When BiCuF₆ (C2/m) is calculated with r²SCAN+rVV10, the hole density-of-states effective mass is 7.0 mₑ, the valence band effective density of states N_v at room temperature is 4.6e+20 cm^-3 and the ΔE to next VB (same spin) is 0.29 eV. We ran r2SCAN on Cu2CdGeSe2S2 (C2) and found that its occupation n_3d per Cu atom is 9.8, its occupied Cu 3d band centre relative to the VBM is -1.87 eV, its occupation n_4d per Cd atom is 10, its occupied Cd 4d band centre relative to the VBM is -8.99 eV, its occupation n_4s per Ge atom is 1.3 and its occupied Ge 4s band centre relative to the VBM is -10.48 eV. When Na6IrO6 (R-3) is calculated with HSE06, the theoretical smallest valence-to-conduction band separation at the same k-point is 2.40 eV. When Sr₂Ag₂Sn (P4/mbm) is calculated with r2SCAN, the occupation n_4d per Ag atom is 9.9, the occupied Ag 4d band centre relative to E_F is -5.09 eV, the occupation n_5s per Sn atom is 1.8, the occupied Sn 5s band centre relative to E_F is -6.98 eV, the occupation n_5p per Sn atom is 3.7 and the occupied Sn 5p band centre relative to E_F is -1.65 eV. When A15 Cr₃Ge is calculated with r2SCAN, the imaginary part of the dielectric constant due to interband transitions at 0.5 eV is 62, the imaginary part of the dielectric constant due to interband transitions at 0.75 eV is 32, the imaginary part of the dielectric constant due to interband transitions at 1 eV is 30, the imaginary part of the dielectric constant due to interband transitions at 1.25 eV is 29, the imaginary part of the dielectric constant due to interband transitions at 1.5 eV is 31 and the imaginary part of the dielectric constant due to interband transitions at 2 eV is 25. When Tl₅Nb₂S₄Cl₉ (Immm) is calculated with r²SCAN+rVV10 shifted to the HSE06 gap, the theoretical energy difference ΔE (absorption onset minus band gap) is 0.57 eV, the absorption threshold for vertical transitions at α = 10 μm⁻¹ is 3.32 eV, the absorption coefficient at 589 nm from direct transitions is 0.00 per μm and the ideal solar cell efficiency η (thickness L = 0.5 μm, direct absorption) is 4.0 %. We ran r2SCAN on YSc₇ (Fm3̄m) and found that its ħω_p is 1.60 eV, its rms band velocity at the Fermi level is 1.52 ×10⁵ m/s and its interconnect figure of merit ρλ is 31.8 ×10⁻¹⁶ Ω m². When Sr₄HfZr₃O₁₂ (P1̄) is calculated with r2SCAN, the density-of-states mass of conduction electrons is 0.84 mₑ, the conduction-band effective DOS at room temperature is 1.9e+19 cm^-3, the energy difference between the first and second conduction bands is 0.07 eV, the valence-band hole effective mass is 4.2 mₑ, the hole density-of-states effective mass is 13 mₑ and the valence band effective density of states N_v at room temperature is 1.2e+21 cm^-3. When Ti₅FeNi₄ (P4/mmm) is calculated with r2SCAN, the DOS at the Fermi level is 0.80 per eV per atom. When Sc6C2ON2 (C2/m) is calculated with r2SCAN, the Sc 3d contribution to N(E_F) in states per eV per Sc atom is 0.27, the C 2p contribution to N(E_F) in states per eV per C atom is 0.10, the O 2p contribution to N(E_F) in states per eV per O atom is 0.015 and the N 2p contribution to N(E_F) in states per eV per N atom is 0.016. We ran r2SCAN on Ca4TiN4 (P-1) and found that its density-of-states mass of conduction electrons is 0.58 mₑ, its conduction-band effective DOS at room temperature is 1.1e+19 cm^-3, its energy difference between the first and second conduction bands is 0.32 eV, its valence-band hole effective mass is 1.9 mₑ, its hole density-of-states effective mass is 2.9 mₑ and its valence band effective density of states N_v at room temperature is 1.3e+20 cm^-3. We ran r²SCAN+rVV10 on C₁₄H₁₈O₄ (P2₁) and found that its m* of holes at 14° from the c-axis is 3.9 mₑ, its hole effective mass along the b axis is 12 mₑ and its m_h* (14° from a*) is 16 mₑ.